DFT results

1. UIr2Ge2 in I4/mmm, +3% (001) biaxial strain, out-of-plane dimension fixed: DFT-HSE06 (remark: not the ground state) theoretical bandgap 0.00 eV
2. ZnCuMo2O8 in P-1, at a pressure of 16 GPa: DFT-PBEsol volume 9.8 Å^3/atom